Q: What does r2SCAN+rVV10 give for the reaction SiMe3(NMe2) → C5H14NSi* + H* (by C-H scission, on the surface's metal atoms; SiMe3(NMe2) = (dimethylamino)trimethylsilane) on bare cubic TaN(100), distorted (1.54 nm² cell) (remark: a structure isn't fully relaxed; the ideal slab's distortion is peculiar to this cell)?
A: The partial charge of the reacting Ta atom at the transition state from Bader analysis is 1.82 e, the partial charge of the reacting C atom at the transition state from Bader analysis is -1.07 e and the partial charge of the reacting H atom at the transition state from Bader analysis is -0.12 e.